CdI2-type HfS2, P = 4 GPa / HSE06+D3 / lowest zone-center optical phonon frequency (negative if imaginary): 170.9 1/cm
Hf2V3Cr (space group R-3m) / MACE-MPA-0 (machine-learned potential) (remark: doubtful: it relaxed to a cell whose proportions differ from the given one's by over 8%) / lowest zone-center optical phonon frequency (negative if imaginary): 112.7 1/cm
RbSc2Br7 (space group Cmmm) / GGA-PBEsol / lowest zone-center optical phonon frequency (negative if imaginary): 31.38 1/cm / direction-averaged optical dielectric constant: 4.543 / long-wavelength index of refraction (isotropic average): 2.131
PtTe (space group R-3m), +2.4% [1-100] uniaxial strain / rVV10 / lowest zone-center optical phonon frequency (negative if imaginary): 78.47 1/cm
SnGe (space group P3m1) / HSE12s / lowest zone-center optical phonon frequency (negative if imaginary): 39.76 1/cm
Ga7AlS8 (space group P3m1), +0.5% uniaxial strain along [11-20] / r2SCAN+D3(BJ) / lowest zone-center optical phonon frequency (negative if imaginary): 15.37 1/cm
MgGeN2 (space group R-3m) / GGA-PBEsol / lowest zone-center optical phonon frequency (negative if imaginary): 120.9 1/cm
wurtzite CdTe, -1% [0001] uniaxial strain / bond-order (force field) / lowest zone-center optical phonon frequency (negative if imaginary): 46.58 1/cm
Nb2RuNiSn2 (space group I-42d) / r²SCAN / lowest zone-center optical phonon frequency (negative if imaginary): 93.77 1/cm
cubic perovskite CaFeO3 / HSE / lowest zone-center optical phonon frequency (negative if imaginary): 107.0 1/cm
AgCu2AsTe4 (space group I-42m), -1.6% biaxial strain in the (001) plane / r²SCAN / lowest zone-center optical phonon frequency (negative if imaginary): 37.50 1/cm
Mg3Hg3Se5Te (space group P3m1) / r²SCAN / lowest zone-center optical phonon frequency (negative if imaginary): 14.50 1/cm
CdNiC2O6 (space group R-3), (0001)-plane biaxial strain: -2% / GGA-PBEsol / lowest zone-center optical phonon frequency (negative if imaginary): 134.2 1/cm
CaLaAuIn (space group F-43m) / SOGGA / lowest zone-center optical phonon frequency (negative if imaginary): 46.19 1/cm
ScAlN2 (space group C2/m) / r²SCAN / lowest zone-center optical phonon frequency (negative if imaginary): 206.5 1/cm
c-BP, under uniaxial strain of +2% in the [110] direction, other dimensions fixed / GGA-PBEsol / lowest zone-center optical phonon frequency (negative if imaginary): 781.9 1/cm / direction-averaged optical dielectric constant: 9.359 / long-wavelength index of refraction (isotropic average): 3.059; vs lab value: unstrained BP (F-43m): refractive index = 3.3 (at 496 nm, 298 K, Brewster angle); unstrained BP (zinc-blende, F-43m): electronic permittivity = 8.2
LiTlCl2 (space group Cmcm), (010)-plane biaxial strain: +3% / GGA-PBEsol / lowest zone-center optical phonon frequency (negative if imaginary): -33.83 1/cm / direction-averaged optical dielectric constant: 3.711 / long-wavelength index of refraction (isotropic average): 1.927
TiNbNi2Zn2 (space group P-3m1) / GGA-PBEsol / lowest zone-center optical phonon frequency (negative if imaginary): 104.8 1/cm / e-ph resistivity at 300 K (I ∥ ab): 25.09 micro-ohm cm / 300 K lattice-scattering resistivity along c: 10.92 micro-ohm cm / electron-phonon mass enhancement parameter λ: 0.281 / electron mean free path λ (300 K): 7.442 nm
BiO2 (space group C2/c), +2% uniaxial strain along [001] / GGA-PBEsol / lowest zone-center optical phonon frequency (negative if imaginary): 52.09 1/cm / direction-averaged optical dielectric constant: 7.326 / long-wavelength index of refraction (isotropic average): 2.707
BaCdOPo (space group P6_3mc), +2.25% (10-10) biaxial strain, out-of-plane dimension fixed / r²SCAN / lowest zone-center optical phonon frequency (negative if imaginary): 24.24 1/cm
Lu3YO (space group Pm-3m), P = 0.5 GPa / r²SCAN / lowest zone-center optical phonon frequency (negative if imaginary): 110.8 1/cm
HfGaSe (space group P4/nmm) / HSE / lowest zone-center optical phonon frequency (negative if imaginary): 88.62 1/cm
Co4Ni (space group Immm), (100)-plane biaxial strain: +2.4% / PET-OMat-S (machine-learned potential) / lowest zone-center optical phonon frequency (negative if imaginary): 107.6 1/cm
Na2ScO6Br (space group R-3) / rVV10 / lowest zone-center optical phonon frequency (negative if imaginary): 95.03 1/cm